Calculated properties

When Li2MnO6Si (P2_1/m) is calculated with HSE06, the maximum local moment m_max is 2.62 μ_B, the spontaneous magnetization is 0.00 T and the min(E_non-FM) − EFM is -12 meV per magnetic atom.

We ran r2SCAN+rVV10 on Sb3Te5 (C2/m) and found that its formation enthalpy is -0.12 eV atom⁻¹.

We ran r2SCAN+DMFT at 600 K with a fixed double counting on Co11Pt4Ge (I4/mmm) (double counting: fixed, bands: r2scan, kelvin: 600) and found that its magnetic-ion character at the poorer band edge in DMFT, set to 0 if gapless or if a wide band determines the gap is 0.00 %.

When CuLiO4P (P2_1/c) is calculated with HSE06, the theoretical Eg is 3.93 eV.

When Mg6S24Sc7Ti5 (P-3m1) (double counting: fixed, bands: r2scan, kelvin: 600) is calculated with r2SCAN+DMFT at 600 K with a fixed double counting, the magnetic-ion character at the poorer band edge in DMFT, set to 0 if gapless or if a wide band determines the gap is 0.00 %.

We ran r2SCAN+U+rVV10 on AsFO4V (C2/m) and found that its atomic volume is 13.3 A^3/atom.

When BaIn2Ge6As2 (R-3m) is calculated with r2SCAN, the atomic volume is 26.1 A^3/atom.

When LaMgN3Ti (Fddd) is calculated with r2SCAN, the atomic volume is 12.9 A^3/atom.

We ran r2SCAN on MoNi2Si2 (P2_1/c) and found that its atomic volume is 11.9 A^3/atom.

We ran r2SCAN on the (001) surface plane of aluminum phosphate (AlPO4) (P4_2/m) (remark: perhaps lowered by a distortion) and found that its surface energy γ is 0.78 J m-2.

Experiment gives MgAl2O4 (spinel, Fd-3m) a mean surface energy of 1.8 J/m² (surface enthalpy, derived indirectly, oxide melt solution calorimetry). We ran r2SCAN on the (123) surface of MgAl2O4 (I-4) (remark: may be polar) and found that its surface energy γ is 1.77 J m-2.

We ran r2SCAN+rVV10 on Ba2MgSe4 (C222) and found that its formation enthalpy is -1.65 eV atom⁻¹.

When lithium scandate (LiScO2) (I4_1/amd) is calculated with r2SCAN, the total magnetic moment per atom is 0.00 μB/atom.

When CoFeRh4Sn4Ti4 (P-42m) is calculated with r2SCAN, the formation enthalpy is -0.61 eV atom⁻¹.

We ran r2SCAN on O5Zn3Zr (P6_3/mmc) and found that its ρ_calc is 5.87 g/cc, its energy relative to the most stable decomposition products is 136 meV/atom and its cohesive energy is 4.90 eV atom⁻¹.

We ran r2SCAN+rVV10 on Ga2PdTe5Zn (P2_1/m) and found that its total magnetic moment per atom is 0.00 μB/atom.

When InLiN4Si2 (Pc) is calculated with HSE06, the total magnetic moment per atom is 0.00 μB/atom.

We ran r2SCAN on the (01-15) surface of CoRhS3 (R-3) (no spin) and found that its surface energy γ is 1.07 J m-2.

We ran PBEsol on CoFeH3Hf (C2) and found that its shear elastic modulus is 61 GPa and its Young's modulus of elasticity is 163 GPa.

When Cu5O4Sc (Pbcn) is calculated with r2SCAN, the atomic volume is 12.0 A^3/atom.

We ran r2SCAN on Sr3Fe2Sc2As2O5 (I4/mmm) and found that its maximum local moment m_max is 2.95 μ_B, its spontaneous magnetization is 0.00 T and its min(E_non-FM) − EFM is -332.2 meV per magnetic atom.

When In4N5Y (Cmc2_1) is calculated with r2SCAN, the energy relative to the most stable decomposition products is 55 meV/atom.

We ran r2SCAN+U on Li2Mg6FeGaO8(CO3)2 (Pc) and found that its total magnetic moment per atom is 0.00 μB/atom.

When rock-salt VH (Fm-3m) is calculated with r2SCAN, the theoretical Eg is 0.00 eV.

When Ba2Cu2Se3 (Pbam) is calculated with HSE06, the formation enthalpy is -1.42 eV atom⁻¹.

We ran r2SCAN on BClK4N2 (Pm) and found that its theoretical minimum direct band gap is 1.97 eV.

When HfN4Si2 (C2/c) is calculated with r2SCAN, the theoretical Eg is 2.51 eV.

We ran r2SCAN on In8N16Ti7W9 (P4/nmm) (NM calculation) and found that its atomic volume is 13.9 A^3/atom.

We ran the RPA on formation and cohesion (on r2SCAN's orbitals) on CoV (Pm-3m) (remark: from ferromagnetic hcp Co) and found that its RPA formation energy is -0.06 eV atom⁻¹.

When CSb7 (P321) is calculated with r2SCAN+rVV10, the total magnetic moment per atom is 0.00 μB/atom.

We ran r2SCAN on FeIn2Si (P4/nmm) and found that its formation enthalpy is -0.06 eV atom⁻¹.

We ran r2SCAN+U on γ-LiO5V2 and found that its maximum local moment m_max is 0.63 μ_B, its spontaneous magnetization is 0.00 T and its min(E_non-FM) − EFM is -5 meV per magnetic atom.